Computed values

Task: estimate the r2SCAN+rVV10 result for Sr2HfRuO6 (I4/m).
Answer: net spin moment 0.20 μ_B/atom

Q: What does DFT (PBEsol) give for PdNi intermetallic (No. 166)?
A: The net spin moment is 0.50 μ_B/atom.

Q: What does DFT (PBEsol) give for a two-dimensional structure of Br$_{3}$ClFeMg (+1% in-plane uniaxial strain perpendicular to the shortest lattice vector)?
A: The net spin moment is 0.67 μ_B/atom.

Task: estimate the AM05 result for Ca2LaRuO6 (calcium lanthanum ruthenium oxide) (R-3) (lattice fixed to that of Sr2LaRuO6).
Answer: net spin moment 0.30 μ_B/atom

Task: estimate the DFT-LDA result for L12 Pd$_{3}$V (remark: not the ground state).
Answer: net spin moment 0.32 μ_B/atom

Task: estimate the DFT (PBEsol) result for TiAuLi$_{2}$ intermetallic (No. 123) (cell parameters taken from TiAuCu$_{2}$).
Answer: net spin moment 0.32 μ_B/atom

Task: estimate the DFT (PBEsol) result for Na2NdBiSb (P4/nmm).
Answer: net spin moment 0.71 μ_B/atom

Q: What does DFT (PBE) give for LuVFe$_{5}$Al$_{6}$ intermetallic (No. 44)?
A: The net spin moment is 0.51 μ_B/atom.

Q: What does DFT (PBE) give for FeCoNi2B2 (Fmm2)?
A: The net spin moment is 0.46 μ_B/atom.

Q: What does PBE+D3(BJ) give for ordered VSSe$_{0.5}$Te$_{0.5}$ (No. 156) (cell parameters taken from Mo$_{2}$S$_{2}$SeTe)?
A: The net spin moment is 0.29 μ_B/atom.

Q: What does PBE+U give for CsKMnF$_{6}$ (cesium potassium manganese fluoride) (No. 63)?
A: The net spin moment is 0.33 μ_B/atom.

Q: What does PBE+U give for KFeSnO4 (Pnma, no. 62)?
A: The net spin moment is 0.00 μ_B/atom.

Q: What does AM05 give for magnetite (Fe3O4) (Fd-3m)?
A: The net spin moment is 0.57 μ_B/atom.
Measurements on it find a saturation moment per atom of 0.586 μB (inverse spinel, low temperature).

Task: estimate the DFT-LDA result for AgCrF3 (I4/mcm) (spins ferromagnetic).
Answer: net spin moment 0.75 μ_B/atom

Q: What does DFT-LDA give for Li$_{3}$FeN$_{2}$ (lithium iron nitride) (No. 72) (uniaxially strained by +2.4% along [010])?
A: The net spin moment is 0.03 μ_B/atom.

Task: estimate the DFT (PBE) result for FeHO$_{2}$ (No. 62).
Answer: net spin moment 0.25 μ_B/atom